| compound | symmetry | system | method | V_Te formation energy (RPA-corrected) [eV] |
|---|---|---|---|---|
| SbSiTe3 | R-3 | neutral missing Te atom | r2SCAN with the RPA's correction | 1.74 |